[GGA-PBEsol] WMo7Ir5Pt3 in Pm, No. 6, uniaxial [001] strain of -1%: cell length a = 6.589 Å, cell parameter along the b axis = 2.741 Å, unit-cell edge length c = 12.99 Å, density = 17.06 g/cc, mean distance to the closest neighbouring atom = 2.692 Å, minimum first-shell distance around Mo = 2.677 Å